Task: estimate the PET-MAD-S 1.6 (machine-learned potential) result for the (001) surface of HfVGe in I4/mmm (21.6 Å film).
Answer: E_surf 1.92 J/m2